We ran DD-PBE0 on HSE06 geometries on W substituting for Al (WAl) in wurtzite AlN (P63mc) (charge -1, spin 2, about Cs symmetry, nucleus: W with 4 N at 2.03 to 2.17 Å, part of the defect and with the most spin) (remark: transition-metal guests' couplings missed their lab check; sensitive to the k-mesh; much of the isotropic part may be the PAW potential's error; the PAW potential made test molecules' isotropic parts too large; the orbital term is left out, and may be large; the isotropic part lacks core polarization) and found that its isotropic ¹⁸³W hyperfine coupling a is -33.2 MHz.